DFT results

GeSi5 in P2/m was studied in MACE-MPA-0 (machine-learned potential), where its E_f equals 0.0 eV/atom.

Al2Ga2P3N in I-42m was studied in LDA, where its E_f equals -0.6 eV/atom.